Simulation summary

At the GGA-PBEsol level, a Fe dopant on an Al site in B2 RuAl (Pm-3m, cubic) (remark: not checked against measurements) shows an elastic dipole P, with Pij = P δij (positive for expansion of the host) of -2.3 eV.
According to r²SCAN, an O atom (neighbours Ga at 1.82 Å (which has 4 O), In at 2.06 Å (5 O), In at 2.15 Å (5 O)) in a-InGaZnO (In:Ga:Zn = 4:2:3) (undefected host, quenched structure no. 4) (remark: not checked against measurements; a learned potential made the glass) has a ΔEB(O 1s, initial state) with respect to the pristine-film O average of -0.02 eV.
According to r2SCAN+rVV10, the reaction Si-CH3 + CH3OH → Si-OCH3 + CH4 of one molecule with one Si-CH3 bond in hydrogenated amorphous silicon carbon nitride (SiCN:H) with 39 at.% H (model composition Si36N22C28H54) (arithmetic mean across 3 typical bonds) (remark: barely checked against measurements; the glass is a bond-switching model; probably about 0.2 eV too low, to judge by coupled cluster on molecules) has an ETS (vs. free gas + empty glass) of 1.78 eV and a barrier to reaction from the molecule's energetically most favourable state beside the bond of 2.41 eV.
At the LAK on r2SCAN geometries level, an In atom (bonded to 5 O at 2.04 to 2.25 Å) (the lower in coupling of 2 such) in amorphous In-Ga oxide (In:Ga = 3:1) (defect-free, quenched sample 1) (remark: such values missed their lab check, which had only other elements; a learned potential made the glass; the sign means little, as η is near 1) shows a ¹¹⁵In quadrupolar coupling constant C_Q of 220 MHz.
According to r2SCAN-D4//ωB97X-D3(BJ), the dissociation of an isolated CClBrI molecule into CBrI and Cl⁻ upon capture of a free electron (remark: not checked against measurements) has a thermochemical onset at 0 K of -0.41 eV.
At the r2SCAN+rVV10 level, HfCl4 on Si(111) terminated by one CH3 group per surface Si atom (molecular adsorbate, areal density 0.87 nm⁻²) shows a d_min(Hf_ads···C_surf), nonbonded of 3.81 angstrom and a largest change in Hf-Cl bond length on adsorption of 0.004 angstrom.
At the a collision-limit estimate on ωB97M(2)//PBE0-D3(BJ) level, the gas-phase reaction TiF4(NH2Me) → TiF4 + MeNH2 (remark: not checked against measurements) shows a log10 of the upper limit to the high-pressure-limit rate constant (s⁻¹) at 200 °C of 7.9, a log10 of the upper limit to the high-pressure-limit rate constant (s⁻¹) at 300 °C of 9.6 and a log10 of the upper limit to the high-pressure-limit rate constant (s⁻¹) at 400 °C of 10.8.
At the PBE0-D3(BJ) level, the gas-phase reaction SnH3I → SnH2 + HI (remark: not checked against measurements) shows a heat of reaction at 298 K (ΔH, negative if exothermic) of 188.4 kJ/mol and a ΔrS(298 K, 1 bar) of 140 J/(mol K).
At the r2SCAN+rVV10 on rescaled r2SCAN geometries level, the bound I–vacancy pair, with the vacancy on the Ti site, in TiN (Fm-3m, cubic) (remark: not checked against measurements; the small cell strains the interstitial, raising its energy) shows a log10 of the vacancy-to-host-atom ratio at which half of the iodine is trapped at 100 °C of -68.3, a log10 of the vacancy-to-host-atom ratio at which half of the iodine is trapped at 400 °C of -38.0 and a log10 of the vacancy-to-host-atom ratio at which half of the iodine is trapped at 800 °C of -23.9.
According to ωB97X-D3(BJ), gaseous SiCl4 (name: silicon tetrachloride) has a Hirshfeld charge q(Si) of 0.34 e and a partial charge per Cl atom (Hirshfeld) of -0.09 e.
At the r2SCAN on HSE06 geometries level, the O–vacancy pair (V_C–O_C) in diamond (C) (charge 0, spin 1, about C3v symmetry, nucleus: C with 4 C at 1.53 to 1.55 Å, 2.44 Å from the atom with the most spin, mean of 3 alike) (remark: in a test radical the isotropic part was over 25% off the all-electron value) shows an isotropic HFCC for ¹³C of 14.9 MHz and a dipolar ¹³C hyperfine coupling constant T (A∥ = a_iso + 2T) of 1.89 MHz.
At the r2SCAN+rVV10 level, GaN(0001) with 7.6 × 10¹⁴ HF/cm² adsorbed on an initial termination of 75% Ga–OH and 25% Ga–H2O (in-plane supercell area: 1.05 nm2) (remark: a rebuilt layer, which a real surface needn't reach; from a provisional projection; the polar slab has an unscreened field; the starting surface has a lower form) shows an arithmetic mean of the F-Ga ICOHP over added F atoms bonded to 1 Ga of -5.88 eV and a mean F-Ga bond order (ICOBI) for added F bonded to 1 Ga of 0.51.
According to PBEsol at r2SCAN's lattice, a Be dopant on an Al site in alpha-Al2O3 (charge +1, C1 but nearly C3 symmetry, local vibrational mode: the 2nd highest of 2) (remark: its lab check passed, but had no case like this; may lie within the host's longitudinal optical band) has a harmonic wavenumber ν̃ of 892 cm^-1.
According to ωB97M(2)//PBE0-D3(BJ), the gas-phase reaction Ni(EtCp)2 → Ni(EtCp) + EtCp (remark: not checked against measurements) has a DH_298 (bond dissociation enthalpy) of 369.3 kJ/mol.
According to r2SCAN on r2SCAN+rVV10 geometries, an unsupported (111) thin film of fluorite-structured CeO2 (Fm-3m) with 8 cation layers (adsorbate-free) (remark: not checked against measurements) has a γ_surf (mean of both faces) of 0.84 J/m2, an energy relative to the bulk cubic (fluorite, Fm-3m) phase of 167.4 meV per cation and a magnitude of the vacuum potential step across the slab of 0.00 eV.
At the GGA-PBEsol level, zinc- and silicon-codoped wurtzite Al0.67Sc0.33N, with 2.08% and 2.08% of cation sites occupied, respectively (zero pressure, one Al30Sc16SiZnN48 SQS, single-domain state) (remark: the same calculation in r2SCAN+rVV10 missed its lab check) shows a piezo coefficient d33 of 29.0 pm/V, a piezo coefficient d31 of -10.4 pm/V, a piezo coefficient d15 of -2.7 pm/V and a thin-film piezoelectric coefficient d33,f along c, substrate-clamped of 14.40 pm/V.